- In-Ga-Zn oxide (amorphous, 1:4:1 metal atomic ratio), O atom (bonded to 4 Ga; 3.47 Å from the defect) at an O vacancy holding two H (charge +2; as one H on metal and a hydroxyl; the missing O was bonded to 3 Ga; nearest metals Ga at 1.8 Å, Ga at 2.4 Å, Ga at 2.8 Å, Ga at 2.9 Å and Ga at 3.1 Å): r2SCAN (remark: not checked against measurements; a learned potential made the glass; without the cell's charged background, about 0.2 eV higher per unit of positive charge; with the core hole its sign may differ) O 1s binding energy shift without final-state effects, relative to the O average in the defect-free film -0.21 eV, initial-state contribution to the O 1s binding energy shift, referenced to the same atom with no defect present 0.14 eV
- bond scission of adsorbed BH₂ that gives BH* and H* on iridium (111): r2SCAN+rVV10//rev-vdW-DF2 (remark: not checked against measurements) ΔE of reaction with adsorbates at infinite separation -0.36 eV
- reaction Al(Me-amd)I2* → Al(Me-amd)I* + I* on Al-terminated θ-CuAl2(001), Me-amd: N,N'-dimethylacetamidinate: harmonic transition-state theory on RPBE//rev-vdW-DF2 200 °C forward rate constant, log10(k/s⁻¹) 12.1, 300 °C forward rate constant, log10(k/s⁻¹) 12.1, 400 °C forward rate constant, log10(k/s⁻¹) 12.2, base-10 logarithm of the per-site reverse rate constant in s⁻¹ at 300 °C and unit coverages 8.4, log10 of the reactive sticking coefficient at 300 °C -9.6
- hydroxylated α-Al₂O₃(0001) with 15.3 bridging OH/nm², reaction O-H* + Hf(NEt2)4 → O-Hf(NEt2)3* + HNEt2 (first ligand exchange), surface cell area 1.37 nm²: HSE06-D3(BJ)//r2SCAN+rVV10 (remark: r2SCAN+rVV10 missed its lab check on barriers; a higher saddle may lie on the way; includes a rearrangement after desorption) overall activation energy, largest rise from any state to a later one, with desorption included 0.75 eV
- InGaZnO₄ (amorphous, low density, 4.75 g/cm³), Ga atom (neighbours O at 1.82, 1.85, 1.88 and 1.96 Å; nearest metal In at 2.94 Å; 2.52 Å from the defect) at interstitial H (charge +1; as a hydroxyl; nearest metals Zn at 2.4 Å, Ga at 2.5 Å, Ga at 2.6 Å, In at 2.8 Å and In at 3.0 Å): LAK ΔSCF on r2SCAN geometries (remark: not checked against measurements; a learned potential made the glass; includes a lasting rearrangement of the glass; without the cell's charged background, about 0.2 eV higher per unit of positive charge) ΔE_B(Ga 2p) with respect to the pristine-film Ga average 1.01 eV
- the reaction Ti(N(CH3)2)(NH2)* → Ti(HN(CH3)2)(NH)* on N/Ti-terminated TiN(100): harmonic transition-state theory on rev-vdW-DF2 (remark: this method missed its lab check on barriers) 200 °C forward rate constant, log10(k/s⁻¹) -7.9, 300 °C forward rate constant, log10(k/s⁻¹) -4.0, 400 °C forward rate constant, log10(k/s⁻¹) -1.3, log10 k_r (s⁻¹) for the reverse reaction at 300 °C 5.4
- NbSi₂ (P6₂22, No. 180), off-stoichiometric, +0.2 at.% Si: PBEsol + dilute-defect thermodynamics (remark: the same calculation in r2SCAN missed its lab check on diffusion in compounds; a lower path may exist) in-plane (⟂ c) effective diffusion activation energy at 300 °C, Nb vacancy mechanism, including formation and migration terms 5.14 eV, effective activation energy for diffusion in the basal plane via the Nb antisite-vacancy pair at 300 °C (formation + migration) 10.95 eV, effective activation energy for diffusion in the basal plane via the Si antisite-vacancy pair at 300 °C (formation + migration) 4.50 eV, Q_eff for basal-plane diffusion via divacancies at 300 °C, E_f + E_m 6.10 eV, Q_eff (E_f + E_m) for diffusion via Nb interstitials, ⊥ c, 300 °C 9.13 eV
- the aqueous cleavage of the Ge-O bond of Ge(OH)3-OSi(OH)3 (a cluster model of SiGe's oxide) by HF, 3 further explicit waters, etchant at 1 mol/L, associative path: r2SCAN-D4/SMD//B3LYP-D4 (remark: this method missed its lab check) activation free energy at 25 °C (largest rise from the reactants or any earlier minimum) 23.3 kJ mol⁻¹, per-bond log10 TST rate (rate in s⁻¹) for 1 M etchant at T = 25 °C 8.7
- an N dangling bond (backed by three Ga) near the interface of Si3N4 on the polar faces of GaN, 1.0 Å into the GaN from interface 2, the N face, (000-1), of GaN against Si3N4: HSE06 (remark: one site in one model) net magnetic moment (spin only) in charge state 0 1 μB, d(N–Ga), shortest bond of the N atom, q = 0 1.905 Å, atomic charge of N in the intrinsic atomic orbital basis, charge state 0 -0.59 e, largest Hirshfeld atomic magnetic moment, on N, in charge state 0 0.75 μB
- clean Si₀.₇₅Ge₀.₂₅(001)-(2×1) surface, pseudomorphically strained to Si (−1.0% strain), reaction GeH4(g) → GeH3* + H* (dissociative adsorption) at the two atoms of one dimer (bare Si and bare Si), surface cell area 2.36 nm²: transition-state theory on HSE06-D3(BJ)//r2SCAN+rVV10 (remark: r2SCAN+rVV10 missed its lab check on barriers; one random arrangement of the alloy) log10[k(800 °C)/s⁻¹], starting from the adsorbed state 10.5, log10[k(1000 °C)/s⁻¹], starting from the adsorbed state 10.8
- wurtzite GaN with Zn on 4.17% of the cation sites and Si on 4.17% of the cation sites, stress-free, one quasi-random Ga44Zn2Si2N48 cell: r2SCAN+rVV10 (remark: not checked against measurements) thickness coupling coefficient kt² 1.6 %
- first intermediate in the aqueous cleavage of the Si-Si bond of Si(SiH3)F2-SiH3 (a cluster model of silicon) by F⁻, 3 further explicit waters, etchant at 1 mol/L, associative path; at this point: adduct: B3LYP-D4/C-PCM d(Si–Si) for the bond to the leaving group 2.356 Å